Computed values

the reaction NH* + O* → OH* + N* on Ru(10-15) | optB88-vdW//rev-vdW-DF2 (remark: not checked against measurements) | reaction energy (each species adsorbed separately) 0.11 eV
*Mo(CH3NCH2) → *Mo + *CH3NCH2 on Mo(321) | rev-vdW-DF2 (remark: this method puts whole depositions too far uphill) | reaction energy (each species adsorbed separately) 0.03 eV
amorphous HfO2 with 6.7 OH per nm², reaction O-H* + HfCl4 → O-HfCl3* + HCl at a full inhibitor layer of acetylacetone (enol) (bound by Hacac + OH* → C5H7O2* + H2O; 3.3 per nm²), 1.19 nm² cell | ωB97M-V//r²SCAN+rVV10 (remark: not checked against measurements; one patch of a glass that a learned potential made) | reaction energy (from the separated reactants to the adsorbed products) -0.84 eV | reaction energy (from the separated reactants to the separated products) -0.41 eV
amorphous SiO2 with 4.1 OH per nm², reaction O-H* + HfCp2Cl2 → O-Hf(C5H5)2Cl* + HCl (HfCp2Cl2 = dichlorobis(cyclopentadienyl)hafnium) at a full inhibitor layer of (dimethylamino)trimethylsilane (bound by SiMe3(NMe2) + H* → SiC3H9* + C2H7N; 2.8 per nm²), 1.45 nm² cell | optB88-vdW//r²SCAN+rVV10 (remark: not checked against measurements; one patch of a glass that a learned potential made; the slab has a lower form) | reaction energy (from the separated reactants to the adsorbed products) 2.06 eV | reaction energy (from the separated reactants to the separated products) 1.98 eV
uncovered monoclinic WO3(001), reaction SiMe3(NMe2) → SiMe3* + NMe2* (dissociative adsorption), in-plane supercell area 1.08 nm² | rev-vdW-DF2//r²SCAN+rVV10 (remark: not checked against measurements; a structure isn't fully relaxed) | reaction energy (from the separated reactants to the product) -0.67 eV
loss of one H atom from adsorbed HCOOH to the Rh(111) surface, leaving HCOO* and H*, at a CH3C precoverage of 4.0 per nm², slab cell with a surface area of 1.01 nm² | RPBE//rev-vdW-DF2 (remark: not checked against measurements) | reaction energy (each species adsorbed separately) -0.36 eV
the reaction CNH2* → CNH* + H* on Si-terminated C49-TiSi2(021) (axes a < c < b) | optB88-vdW//rev-vdW-DF2 (remark: not checked against measurements) | reaction energy (each species adsorbed separately) -0.19 eV
W(110) with 3.5×10¹⁴ Cl/cm² on its terrace, etch step *WOCl2 + *Cl → WOCl3(g) (the W is an adatom, and takes Cl from the terrace), 1.13 nm² slab cell | RPBE//r²SCAN+rVV10 (remark: not checked against measurements; the open-shell product is less sure) | reaction energy (to the separated products) 3.50 eV
the reaction AlI* + H* → Al* + HI* on Cu(111) | RPBE//rev-vdW-DF2 (remark: this method puts whole depositions too far uphill) | reaction energy (each species adsorbed separately) 2.14 eV
SiH3N(C(CH3)(NCH3))(CH3)* → SiH2N(C(CH3)(NCH3))(CH3)* + H* on the Si-terminated NiSi2(111) surface | r²SCAN+rVV10//rev-vdW-DF2 (remark: not checked against measurements) | reaction energy (each species adsorbed separately) -1.03 eV
Si(100)-(2×1), with one NH2 and one H on each dimer, and every NH2 on the same side of the row, reaction N-H* + SiMe3(NMe2) → N-SiMe3* + HNMe2 (SiMe3(NMe2) = (dimethylamino)trimethylsilane), 1.18 nm² cell | optB88-vdW//r²SCAN+rVV10 (remark: not checked against measurements) | reaction energy (from the separated reactants to the adsorbed products) -0.90 eV | reaction energy (from the separated reactants to the separated products) -0.40 eV | desorption energy of the gaseous product 0.51 eV
CH3C(CH2)NCHC(a) → CH3C(CH)NCHC(a) + H(a) on the Si-terminated (111) face of CoSi2 | rev-vdW-DF2 (remark: not checked against measurements) | reaction energy (each species adsorbed separately) -0.42 eV
cyclo[C(CH2CH3)CH2CH2CH2CH]_ads → cyclo[C(CH2CH3)CH2CH2CHCH]_ads + H_ads at the Al/Ir-terminated IrAl(110) surface | RPBE//rev-vdW-DF2 (remark: not checked against measurements) | reaction energy (each species adsorbed separately) -0.05 eV
surface step SiH2OC(CH3)(CHC(CH3)(O))* → acac* + SiH2* on the Ni/Si-terminated NiSi(111) surface, acac: acetylacetonate | RPBE//rev-vdW-DF2 (remark: not checked against measurements) | reaction energy (each species adsorbed separately) -0.46 eV
methyl-terminated OSG (SiCOH) with Me/Si ≈ 0.67 (Si27C18O45H54 cell), reaction Si-CH3 + HBr → Si-Br + CH4 of one molecule with one Si-CH3 bond, site selected for a low-lying product state, Si–C distance 1.85 Å, first shell of 3 O and 1 C for the attacked Si, 3 H and 1 Si for the leaving C, Si–C–neighbor angles 111°, 111°, 111° | r²SCAN+rVV10 (remark: this method missed its lab check on reaction energies; the glass is a bond-switching model) | reaction energy (from the free gas and the empty glass, with the by-product removed to the gas, negative if favourable) -1.10 eV
clean TiN(100), reaction BuNH2 → C4H10N* + H* (by N-H scission, with the H going to the surface's N; BuNH2 = butylamine), in-plane cell area 1.16 nm² | RPBE//r²SCAN+rVV10 (remark: not checked against measurements) | reaction energy (from the separated reactants to the adsorbed products) 1.01 eV
amorphous Si3N4 with 4.3 NH2 and 4.3 NH per nm², reaction N-H* + MoCl5 → N-MoCl4* + HCl at a full inhibitor layer of acetic acid (bound by AcOH + NH2* → C2H3O2* + NH3; 4.3 per nm²), 1.16 nm² cell | HSE06-D3(BJ)//r²SCAN+rVV10 (remark: not checked against measurements; its edge-sharing tetrahedra may be unusually reactive; one patch of a glass that a learned potential made; the by-product is still bonded; the slab has a lower form) | reaction energy (from the separated reactants to an intermediate that still holds the by-product) -1.03 eV